DFT results

Compound & Symmetry & Case & Theory & Remark & Result \\
\hline
Nb2Pd3Se8 & Pbam & F on Se's site, site 4h at 0.07 0.38 0.5 & r2SCAN with HSE06 band edges & - & unpaired-spin count for q = +1 0.00; unpaired-spin count for q = 0 1; unpaired-spin count for q = -1 0.00 \\
ZrTiO$_4$ & P2/c & titanium-on-zirconium antisite defect ($\mathrm{Ti_{Zr}}$) & r2SCAN with HSE06 band edges & - & unpaired-spin count for q = +3 1; unpaired-spin count for q = +2 0.00; unpaired-spin count for q = 0 0.00; unpaired-spin count for q = -1 1 \\
Al$_2$Sn(BO$_3$)$_2$F$_2$ & I4$_1$/amd & chlorine at the oxygen position ($\mathrm{Cl_{O}}$), atomic position 32i: 0.1, 0.13, 0.72 & r2SCAN with HSE06 band edges & - & unpaired-spin count for q = +1 0.00; unpaired-spin count for q = 0 1; unpaired-spin count for q = -1 0.00 \\
BaLu$_2$O$_4$ & Pnma & lanthanum at the barium position ($\mathrm{La_{Ba}}$) & r2SCAN with HSE06 band edges & further charges may be stable & unpaired-spin count for q = +1 0.00; unpaired-spin count for q = 0 1 \\
Al2MoO6 & P42/mnm & Mg on Al's site & r2SCAN with HSE06 band edges & further charges may be stable & unpaired-spin count for q = 0 1; unpaired-spin count for q = -1 0.00 \\
Mg$_2$InPN$_4$ & Pmn2$_1$ & carbon at the nitrogen position ($\mathrm{C_{N}}$), site 2a: 0 0.39 0.08 & r2SCAN with HSE06 band edges & - & unpaired-spin count for q = +1 2; unpaired-spin count for q = 0 1; unpaired-spin count for q = -1 0.00 \\
SrMgF4 & Cmc21 & interstitial F & r2SCAN with HSE06 band edges & - & unpaired-spin count for q = +1 0.00; unpaired-spin count for q = 0 1; unpaired-spin count for q = -1 0.00 \\
B-Ta$_2$O$_5$ & - & iron at the tantalum position ($\mathrm{Fe_{Ta}}$) & r2SCAN with HSE06 band edges & - & unpaired-spin count for q = +1 4; unpaired-spin count for q = 0 3; unpaired-spin count for q = -1 4; unpaired-spin count for q = -2 5; unpaired-spin count for q = -3 4 \\
CaGe$_4$O$_9$ & C2 & calcium self-interstitial ($\mathrm{Ca_{i}}$) & r2SCAN with HSE06 band edges & further charges may be stable & unpaired-spin count for q = +2 0.00; unpaired-spin count for q = +1 1 \\
tetragonal AgGaS$_2$ & - & gallium-on-silver antisite defect ($\mathrm{Ga_{Ag}}$) & r2SCAN with HSE06 band edges & further charges may be stable & unpaired-spin count for q = +2 0.00; unpaired-spin count for q = +1 1; unpaired-spin count for q = 0 0.00 \\
2H delafossite AgCoO$_2$ & - & fluorine at the oxygen position ($\mathrm{F_{O}}$) & r2SCAN with HSE06 band edges & further charges may be stable & unpaired-spin count for q = +1 0.00; unpaired-spin count for q = 0 1 \\
Cd$_3$O$_2$S & Cc & nitrogen at the oxygen position ($\mathrm{N_{O}}$), site 4a: 0.41 0.26 0.64 & r2SCAN with HSE06 band edges & further charges may be stable & unpaired-spin count for q = 0 1 \\